Calculated properties

According to DFT-r2SCAN, an O atom (bonded to 2 In and 1 Ga; 3.74 Å from the defect) at an O vacancy holding two H (charge +2; as one H on metal and a hydroxyl; the missing O was bonded to 1 In, 1 Ga and 2 Zn; nearest metals Ga at 1.8 Å, Zn at 2.1 Å, In at 2.3 Å, Zn at 2.5 Å and Zn at 3.3 Å) in amorphous InGaZnO4 (cooled at 270 K/ps) (remark: such values missed their lab check; a learned potential made the glass) has a quadrupole coupling C_Q of ¹⁷O of 4.92 MHz and a field-gradient asymmetry η of 0.48.